Simulation summary

At the r2SCAN level, the Cu-doped (11$\bar{2}$2)[1$\bar{1}$00] symmetric tilt GB in hcp Ru (X_Ru substitutional at the GB, distance to GB plane 1.2 Å, one X atom per 0.95 nm²) (remark: this method missed its lab check) shows a ΔE$_{seg}$ (bulk Ru substitutional reference, negative = exothermic segregation) of -0.25 eV.